Q: What does PBE+D3(BJ) give for ilmenite-type MgSnO₃ [R3̄] (pressure: 5 GPa)?
A: The H − H(R32) is -13.56 meV per atom.